At the r2SCAN+rVV10 level, atomic N adsorbed on bare rutile GeO2(110) (at an adsorbate coverage of 0.93 per square nanometre) shows a net charge of the adsorbed species by Bader partitioning of -0.23 e, a VL shift upon adsorption of 0.06 eV and a size of the Hirshfeld-partitioned spin moment on the adsorbed species of 0.82 Bohr magnetons.
At the transition-state theory on r2SCAN+rVV10 level, a single W adatom on Mo(110) with Ge in a quarter of its top layer (remark: not checked against measurements; the added element's arrangement is assumed) shows a single-path hopping rate in the most favorable direction at 25 °C of 2.2e-06 s⁻¹, a single-path hopping rate in the most favorable direction at 100 °C of 0.0088 s⁻¹, a single-path hopping rate in the most favorable direction at 250 °C of 120 s⁻¹ and a single-path hopping rate in the most favorable direction at 400 °C of 22000 s⁻¹.
According to DFT-PBEsol, B1 MgO in which 1 Mg atoms are replaced by Sc and 1 O atoms by N, in 16 formula units (most stable ordering found, relaxed to zero stress, space group I4mm, pc axes ordered a ≤ b ≤ c, single domain at 0 K, clamped lattice) (remark: the same calculation in r2SCAN+rVV10 missed its lab check; r2SCAN+rVV10 misses the rise in permittivity seen in real (Be,Mg)O films) has a directionally averaged static relative permittivity εr of 11.4, a static k-value in the a direction of 11.3, a static permittivity in the b direction of 11.3 and a static permittivity parallel to the c axis of 11.7.
At the r2SCAN+rVV10 level, the band of the O-H stretch of hydrogen-bonded OH bonded to two Al and Ti (the higher in wavenumber of 2 such; one mode per cell) at the reacting site after the step O-SiMe3* + TiCl4 → O-TiCl3* + SiMe3Cl (earlier: SiMe3(NMe2) binds at O-H and loses NMe2 as HNMe2) on hydroxylated α-Al2O3(0001), with 15.3 bridging OH per nm² (1.4 nm² cell) (remark: not checked against measurements; the product may have lower forms) shows an absolute IR intensity A per cell (E-field perpendicular to the surface) of 2.2 km/mol.
According to DFT-r2SCAN, an O atom (bonded to 2 Ga and 1 Zn; 2.72 Å from the defect) at an O vacancy holding one H (charge +1; as H on metal; the missing O was bonded to 3 Ga; nearest metals Ga at 1.7 Å, Ga at 2.1 Å, Ga at 3.0 Å, Ga at 3.0 Å and Zn at 3.1 Å) in amorphous Ga-Zn-O with Ga:Zn = 2:1 (remark: not checked against measurements; a learned potential made the glass; without the cell's charged background, about 0.2 eV higher per unit of positive charge; with the core hole its sign may differ) has an O 1s binding energy shift in the initial-state approximation, relative to the O mean in the pristine film of 0.07 eV and an O 1s binding energy shift without final-state effects, relative to the same atom in the absence of the defect of -0.14 eV.
According to ωB97X-D3(BJ), the bimolecular gas-phase insertion step SiF2 + VOCl3 → VO(SiClF2)Cl2 (remark: a species has a lower, rearranged form) has a ΔSr(T = 298 K, P = 1 bar) of -158.0 J/(mol K) and a ΔZPE of reaction of 6.4 kJ/mol.
At the HSE06 on r2SCAN geometries level, an H atom (of a hydroxyl; nearest O at 1.033 and 1.46 Å; its O has Ga at 1.99 Å (which has 3 O), Zn at 2.01 Å (4 O), Zn at 2.08 Å (4 O)) at interstitial H (charge -1; as a hydroxyl; nearest metals Ga at 2.4 Å, Zn at 2.5 Å, Zn at 2.5 Å, Zn at 2.7 Å and Zn at 2.7 Å) in amorphous Ga-Zn oxide (Ga:Zn = 1:2) (remark: such values missed their lab check, which had only other elements; a learned potential made the glass; metals trap two of the electrons, and in HSE06 such forms are almost never as stable as charge +1; includes a lasting rearrangement of the glass) shows a ²H quadrupole coupling constant C_Q of 0.129 MHz and an EFG asymmetry parameter η of 0.09.
According to LAK ΔSCF on r2SCAN geometries, an In atom (with a share of the trapped electrons; neighbours O at 2.10, 2.17, 2.24 and 2.29 Å; nearest metal In at 2.92 Å; 1.67 Å from the defect) at an O vacancy with one H 4.1 Å away (charge -1; as H on metal; the missing O was bonded to 3 In and 1 Ga; the metals nearest to the vacant site are In at 1.6 Å, In at 1.7 Å, In at 2.5 Å, In at 3.3 Å and In at 3.4 Å) in amorphous In-Ga-Zn oxide (In:Ga:Zn = 4:1:1) (remark: not checked against measurements; a learned potential made the glass; it may ionize in a larger cell; metals trap two of the electrons, and in HSE06 such forms are almost never as stable as charge +1; without the cell's charged background, about 0.2 eV higher per unit of positive charge) has an In 3d core-level binding energy shift relative to the In average in the defect-free film of -0.61 eV.
According to r2SCAN+rVV10, the etch step COF2(g) → COF (on 1 As) + F (on 1 In) (COF2 breaking its C-F bond) on clean In0.5Ga0.5As(110) surface (1.46 nm² surface cell) (remark: the alloy is an ordered stand-in; the saddle covers only a later part of the step; charges from the smooth valence density) has a sum of the Bader charges of the atoms from the gas phase at the TS of -0.97 e.
At the DFT-r2SCAN level, Si on Ga's site with added H near the interface of Al2O3 on GaN(0001) (interface 1 (Al2O3 on Ga-polar GaN(0001)), 0.9 Å into the GaN) (remark: one site in one model; the passivant doesn't stay bonded at the defect; not checked against measurements) shows an energy change upon passivation, with atoms supplied by or released as H2 molecules and the Fermi energy at the center of the GaN bandgap (negative when exothermic) of 0.14 eV.
At the RPBE//rev-vdW-DF2 level, Ni(CH2CHCH2)Cp adsorbed on Ni/Si-terminated NiSi(111) precovered with 1.9 (Cp) per nm² (surface cell area 1.54 nm²) (remark: the same calculation in rev-vdW-DF2 missed its lab check on clean surfaces; the clean surface's cell may differ in width) shows a ΔΔE_ads vs. clean surface (positive = weaker binding) of 0.36 eV.
According to DFT-r2SCAN, a Zn atom (neighbours O at 1.93, 1.95 and 2.03 Å; H at 1.64 Å; nearest metal Zn at 2.58 Å; 1.64 Å from the defect) at interstitial H (charge -1; as H on metal; nearest metals Zn at 1.6 Å, Zn at 1.7 Å, Zn at 3.1 Å, Zn at 3.5 Å and Ga at 3.5 Å) in amorphous Ga-Zn oxide (Ga:Zn = 1:5) (remark: not checked against measurements; a learned potential made the glass; usually not the lowest form at this charge; includes a lasting rearrangement of the glass; without the cell's charged background, about 0.2 eV higher per unit of positive charge; with the core hole its sign may differ) has a Zn 1s binding energy shift in the initial-state approximation, relative to the Zn mean in the pristine film of 0.29 eV and a Zn 1s binding energy shift without final-state effects, relative to the same atom in the absence of the defect of -0.36 eV.